Calculated properties

formula & system & functional & remark & result \\
\hline
near-interface V_N in a pseudomorphic Al0.5Ga0.5N/GaN(0001) heterostructure & 6.2 Å into the GaN from interface 2 (N-face (000-1) GaN against Al0.5Ga0.5N), site bonded to 4 Ga & HSE06 & one site in one model; a metastable level; this method missed its lab check & position of the vertical +3 → +2 level above the top of the valence band of GaN 1.44 eV; energy gained by relaxing the defect in charge state +2 from the geometry of charge state +3 0.94 eV; position of the vertical +2 → +3 level above the top of the valence band of GaN -0.35 eV; energy gained by relaxing the defect in charge state +3 from the geometry of charge state +2 0.85 eV; mass-weighted displacement ΔQ between charge states +3 and +2 3.9 amu^½ Å \\
vacant N site near the boundary between SiO2 and GaN(1-100) & depth 1.8 Å in GaN from interface 2, 4 Ga nearest neighbours & HSE06 & one site in one model; a metastable level; this method missed its lab check & position of the vertical 0 → -1 level above the top of the valence band of GaN 3.99 eV; energy gained by relaxing the defect in charge state -1 from the geometry of charge state 0 0.86 eV; position of the vertical -1 → 0 level above the top of the valence band of GaN 2.31 eV; energy gained by relaxing the defect in charge state 0 from the geometry of charge state -1 0.82 eV; mass-weighted displacement ΔQ between charge states 0 and -1 3.6 amu^½ Å \\
vacant N site near the boundary between Al2O3 and GaN(0001) & 3.5 Å into the GaN from interface 2 (N-face (000-1) GaN against Al2O3), site bonded to 4 Ga & HSE06 & one site in one model; a metastable level; this method missed its lab check & position of the vertical +1 → 0 level above the top of the valence band of GaN 3.82 eV; energy gained by relaxing the defect in charge state 0 from the geometry of charge state +1 0.72 eV; position of the vertical 0 → +1 level above the top of the valence band of GaN 2.17 eV; energy gained by relaxing the defect in charge state +1 from the geometry of charge state 0 0.92 eV; mass-weighted displacement ΔQ between charge states +1 and 0 3.6 amu^½ Å \\
interstitial H near the interface of Si3N4 on the polar faces of GaN & 5.4 Å into the GaN from interface 2, the N face, (000-1), of GaN against Si3N4, bonded to 1 Ga + 1 N at charge +1, bonded to 3 Ga at charge -1 & HSE06 & one site in one model; one charge is only metastable; the H stays a proton, with its electrons on the stack's own atoms; this method missed its lab check & position of the vertical 0 → +1 level above the top of the valence band of GaN 2.46 eV; energy gained by relaxing the defect in charge state +1 from the geometry of charge state 0 0.98 eV; mass-weighted displacement ΔQ between charge states +1 and 0 2.7 amu^½ Å \\
interstitial H near the pseudomorphic Al0.25Ga0.75N/GaN(0001) interface & 2.7 Å into the GaN from interface 1, the Ga face, (0001), of GaN against Al0.25Ga0.75N, bonded to 1 Ga + 1 N at charge +1, bonded to 3 Ga at charge -1 & HSE06 & one site in one model; one charge is only metastable; this method missed its lab check; includes rebonding & position of the vertical 0 → +1 level above the top of the valence band of GaN 0.04 eV; energy gained by relaxing the defect in charge state +1 from the geometry of charge state 0 3.66 eV; mass-weighted displacement ΔQ between charge states +1 and 0 6.9 amu^½ Å \\